A neutral Se interstitial in RbAg3Se2 in C2/m (36-atom cell, from the pure elements) was studied in HSE06 hybrid DFT (remark: doubtful: it includes the strain energy of another functional's geometry), where its formation energy equals 1.16 eV. Within DFT (PBEsol), P substituting for S (next to 2 Ac, 1 La and 3 Rb) in Rb2AcLaS4 in P2/m (1 in 16) is found to have a M_tot per cell of 1 μ_B and a maximum local spin moment of 0.570 μ_B.